Simulation summary

Y3Os4Si12 (Cmce), 189Os Mössbauer spectrum | r2SCAN | mean isomer shift against a source of ¹⁸⁹Ir 0.13 mm/s
Os7Tm4Ge6 (#229), Mössbauer signal from 189Os nuclei | r2SCAN | mean isomer shift against a source of ¹⁸⁹Ir 0.06 mm/s